Compound & System & Theory & Remark & E$_{form}$ using H$_{2}$O gas and H$_{2}$ gas as references [eV] & Shift in adsorption energy vs. the clean surface (positive if weaker) [eV] \\
\hline
O adatom on Ru(0001) already carrying 4.9 C$_{2}$H$_{5}$ species/nm² & 1.02 nm² of surface per periodic cell & optB88-vdW//rev-vdW-DF2 & the same calculation in rev-vdW-DF2 missed its lab check on clean surfaces; the layer has a lower arrangement that the search missed; the search may have missed a lower arrangement of the layer & -0.77 & -0.09 \\